First-principles data

| Compound | System | Functional | Remark | Result |
|---|---|---|---|---|
| reaction Al(CH3)(Cp)* → Al(CH3)* + (Cp)* on Al-terminated Al3Ti(110) | - | rev-vdW-DF2 | this method missed its lab check | activation barrier from the adsorbed reactant 0.25 eV |
| the reaction H2O* → OH* + H* on Si-terminated Mo5Si3(110) | - | r²SCAN+rVV10//rev-vdW-DF2 | the same calculation in rev-vdW-DF2 missed its lab check | activation barrier from the adsorbed reactant 0.60 eV; energy of the transition state relative to the gas-phase reactant 0.05 eV |
| the reaction cyclo[CCHCHCHCHCH]* → CHCHCHCHCHC* on Si-terminated C49-TiSi2(021) (axes a < c < b) | - | r²SCAN+rVV10//rev-vdW-DF2 | the same calculation in rev-vdW-DF2 missed its lab check | activation barrier from the adsorbed reactant 1.21 eV |
| elementary step SiHCl₃* + * → SiCl₃* + H* on Mo(110) | - | r²SCAN+rVV10//rev-vdW-DF2 | the same calculation in rev-vdW-DF2 missed its lab check; it probably has a faster way to split; the saddle is mainly another motion than the bond's breaking | activation barrier from the adsorbed reactant 0.18 eV; energy of the transition state relative to the gas-phase reactant -0.57 eV |
| the reaction Ru(chd)(CO)3* → Ru(cyclo[CH2CHCHCHCHCH])(CO)3* + H* on Ru(0001) precovered with 7.5 NH per nm² | 1.59 nm² cell, chd: 1,3-cyclohexadiene | RPBE//rev-vdW-DF2 | a lower path, on which other bonds change too, may exist; the reactant is unbound in this method, so this means little | activation barrier from the adsorbed reactant 2.28 eV |
| decomposition of chemisorbed or physisorbed NHCHCHNH to surface-bound NHCHCHN and H on Al/Ni-terminated NiAl(110) | - | rev-vdW-DF2 | this method missed its lab check | activation barrier from the adsorbed reactant 0.92 eV; energy of the transition state relative to the gas-phase reactant -1.34 eV |
| the reaction CHCHCHC* → CCHCHC* + H* on Al/Ir-terminated IrAl(110) | - | r²SCAN+rVV10//rev-vdW-DF2 | the same calculation in rev-vdW-DF2 missed its lab check | activation barrier from the adsorbed reactant 0.28 eV |
| the reaction CHNH2* → CNH2* + H* on Si-terminated ZrSi2(021) (axes c < a < b) | - | optB88-vdW//rev-vdW-DF2 | the same calculation in rev-vdW-DF2 missed its lab check | activation barrier from the adsorbed reactant 1.00 eV |
| the reaction CH3C(C)C* → CH3CC* + C* on Ir(111) | - | optB88-vdW//rev-vdW-DF2 | the same calculation in rev-vdW-DF2 missed its lab check | activation barrier from the adsorbed reactant 1.10 eV |
| the reaction CH3C(O)2CHC(CH3)O* → CH3C(CH)O* + CH3C(O)O* on Ni(111) | - | r²SCAN+rVV10//rev-vdW-DF2 | the same calculation in rev-vdW-DF2 missed its lab check | activation barrier from the adsorbed reactant 0.43 eV |
| elementary step SiH₂Cl* + * → SiH₂* + Cl* on Cu(111) | - | RPBE//rev-vdW-DF2 | - | activation barrier from the adsorbed reactant 0.51 eV |
| H transfer from adsorbed cyclo[CH₂CH₂CH₂CHCH] to the Si-terminated RhSi(011) surface (MnP type, indexed with b < a < c) to form adsorbed cyclo[CH₂CH₂CHCHCH] | - | r²SCAN+rVV10//rev-vdW-DF2 | the same calculation in rev-vdW-DF2 missed its lab check | activation barrier from the adsorbed reactant 0.71 eV; energy of the transition state relative to the gas-phase reactant -0.51 eV |